Computed values

Task: estimate the RPBE result for one ruthenium adatom on a 1×1 commensurate tantalum overlayer two atomic layers thick on Mo(110) (remark: not checked against measurements; the added element's arrangement is assumed).
Answer: hopping diffusion barrier in the easiest direction 0.608 eV

Q: What does binary-encounter-Bethe (BEB) theory on Hartree-Fock orbitals with an ωB97M-V threshold give for gaseous TiF4(NMe3) (name: tetrafluoro(trimethylamine)titanium) (remark: not checked against measurements; Hartree-Fock's electronic state may differ from DFT's)?
A: The electron-impact ionization rate coefficient (Maxwellian electrons, kT = 2 eV) is 9.2e-17 m³/s, the electron-impact ionization rate coefficient (Maxwellian electrons, kT = 3 eV) is 1.1e-15 m³/s, the electron-impact ionization rate coefficient (Maxwellian electrons, kT = 5 eV) is 1e-14 m³/s and the electron-impact ionization rate coefficient (Maxwellian electrons, kT = 10 eV) is 7.3e-14 m³/s.